Computed values

## Ta2Mn3Fe [#194]
DFT (r2SCAN) results
largest atomic moment: 2.25 μB
magnetisation: 0.00 T
size of the spin polarisation at Fermi level: 0.00 %
lead of parallel spins over the best other order: -56.4 meV per magnetic atom

## TiP3N6 [#1]
r2SCAN+rVV10 results
volume: 11 Å³ per atom

## tetragonal calcium metasilicate perovskite [#140], (310) surface
DFT (r2SCAN) results
surface energy: 0.9 J/m²

## ZnAl2SiN4 [#36], NSP calculation
DFT (r2SCAN) results
volume: 10 Å³ per atom

## Mn2NiAu [#139], (213) surface
DFT (r2SCAN) results
surface energy: 1.6 J/m²

## beryllium silicon nitride (BeSiN2) [#155], (10-14) surface
DFT (r2SCAN) results
surface energy: 1.8 J/m²

## Y3Cu4 [#71]
DFT (r2SCAN) results
density: 6.10 g/cm³
energy above competing phases: 17 meV/atom
cohesive energy: 4.22 eV/atom
states at Fermi level: 0.70 per eV per atom

## K4Cu4OCl10 [#15]
r2SCAN+U results
density: 2.74 g/cm³
energy above competing phases: -12 meV/atom
observed: density = 2.78 g/cm³ (ponomarevite, measured specific gravity)

## YBi2SbTe6 [#160]
r2SCAN+rVV10 results
energy of formation: -0.6 eV per atom

## Ba2Sm2Fe4O11 [P4/mmm]
hybrid DFT (HSE06) results
remark: 4f levels left out
calculated least direct gap: 3.14 eV

## K2Fe2VO5(PO4) [C2/m]
r2SCAN+U results
gain of a spin spiral over the lowest collinear order: 0.0 meV per magnetic atom
twist of the spin spiral: 0 ° per nm
angle from collinear of the spiral's nearest spins that turn: 0.00 °

## boron trifluoride (BF3) [#19]
r2SCAN+rVV10 results
energy above competing phases: -1087 meV/atom

## Cr3Co7Ga6 [#123]
DFT (r2SCAN) results
shear modulus: 99 GPa
Young's modulus: 248 GPa

## TiMoCo2Ge2 [I-42d]
r2SCAN+rVV10 results
net moment: 0.0 μB per atom

## Cs2Pt4Zn3 [Ibam]
DFT (r2SCAN) results
density: 9.54 g/cm³
energy above competing phases: 388 meV/atom
cohesive energy: 3.23 eV/atom
states at Fermi level: 0.27 per eV per atom

## Pd6VSe2S6 [#146], double counting: fixed, bands: pbesol, kelvin: 600
PBEsol+DMFT at 600 K with a fixed double counting results
magnetic ions' share of the states at the poorer edge of the gap by DMFT, taken as 0 if there is no gap or a wide band sets it: 0.00 %